First-principles data

Crystal & Space group & System & Method & r_min(Y–N), charge state q = +3 [Å] & off-center distance of the Y dopant, charge state +3 [Å] & r_min(Y–N), charge state q = +2 [Å] & off-center distance of the Y dopant, charge state +2 [Å] & r_min(Y–N), charge state q = 0 [Å] & off-center distance of the Y dopant, charge state 0 [Å] \\
\hline
Si2CN4 & Aea2 & Y on Si's site & DD-RSH-CAM & 2.27 & 2.04 & 2.27 & 1.95 & 2.17 & 0.87 \\